Mg2 S1 Se1 (R$\bar{3}$m); GGA-PBEsol; lattice parameter a 3.758 Å; c-axis lattice parameter 36.82 Å; D$_{calc}$ 3.533 g/cc; mean NN distance 2.648 Å; separation of the closest pair of atoms 2.622 Å
Al1 O6 Sc1 Y2 (P$\bar{6}$m2); GGA-PBE; computed minimum direct band gap 3.136 eV